First-principles data

| Formula | Space group | System | Method | Remark | Result |
|---|---|---|---|---|---|
| monoclinic AgCr$_3$O$_2$F$_6$ | P2$_1$/c | - | PBE+U | - | enthalpy of formation -2.47 eV atom⁻¹ |
| Sc2GaAlS6 | R3 | +2% uniaxial strain along [0001] | B3LYP | - | computed direct gap E$_g$,dir 3.172 eV |
| rhombohedral PI$_3$ | R$\bar{3}$ | - | rev-vdW-DF2 | - | volume per atom 36.8 Å³ per atom |
| tetragonal ordered Sr$_{0.5}$Ca$_{0.5}$RuO$_3$ | P4/mmm | - | DFT-PBEsol | - | total magnetic moment per atom 0.36 Bohr magnetons per atom |
| RuNi3GeSi3 | Pm | - | DFT-PBE | - | density of states within about 0.2 eV of the Fermi energy 0.260 states/eV per atom |
| Sc2YAlO6 | P-6m2 | - | MACE-MPA-0 (machine-learned potential) | - | volume per atom 12.6 Å³ per atom |
| cubic ordered CsI$_{0.5}$Br$_{0.5}$ | Fm$\bar{3}$m | - | DFT-PBE | - | volume per atom 47.7 Å³ per atom |
| rhombohedral HfSnSe$_4$ | R$\bar{3}$m | - | DFT-PBEsol | - | volume per atom 23.9 Å³ per atom |
| rhombohedral MgGeN$_2$ | R3m | -0.75% biaxial strain parallel to (0001) | DFT-PBEsol | - | volume per atom 11.8 Å³ per atom |
| Bi$_2$Te$_2$Se | - | two-dimensional (2D) nanosheet, using the Bi$_2$Te$_2$S cell parameters | HSE06@PBE | doubtful | valence band maximum below the vacuum level 5.63 eV |
| triclinic SnSiGeO$_6$ | P1 | +2.4% biaxial strain parallel to (010) | DFT-PBEsol | - | lattice constant a 5.011 Å; b 5.117 Å; c lattice constant 5.910 Å; ρ 3.947 g/cm³; mean nearest-neighbour distance 1.708 Å; min. Sn–1NN distance 1.945 Å |
| cubic perovskite PbSnO3 | Pm-3m | - | DFT-PBE | - | conduction-band effective mass 0.23 m0 |